Calculated properties

## Pb2MgS3 (P-3m1)
PET-MAD-S 1.6 (machine-learned potential) results
remark: without LO-TO splitting
highest zone-center phonon frequency: 316 cm-1

## SrAs2O6 (P-31m), at p = 8 GPa
LDA results
change in volume: -5.584 %

## InGaAl2Se6 (Cm)
PBE results
mean electron effective mass: 0.17 m_e

## Al2SeS, atomically thin sheet
HSE06@PBE results
remark: doubtful
electron affinity: 3.75 eV

## YLaAl2O6 (P-3m1)
revTPSS results
mean electron effective mass: 0.38 m_e

## LuGaAl2O6 (R3)
SevenNet-0 (machine-learned potential) results
remark: without LO-TO splitting
highest zone-center phonon frequency: 677 cm-1

## ilmenite-type magnesium metastannate (R-3)
r2SCAN results
volume: 11.3 Å³/atom

## Pb3HgSe4 (R-3m)
PBE results
formation energy: -0.43 eV/atom